Computed values

BaAlH5 [Pna21]; DFT-r2SCAN; density: 3.43 g/cm³; energy above competing phases: -42 meV/atom; cohesive energy: 2.91 eV/atom
Cd2Ge2Sb3N(10-1) surface [No. 5]; DFT-r2SCAN; surface energy: 0.4 J/m2
FeAs2O6 [No. 162]; r2SCAN+U; shear modulus: 76 GPa; Young's modulus: 196 GPa
benitoite-type BaSi4O9; r2SCAN+rVV10; volume: 12 Å³/atom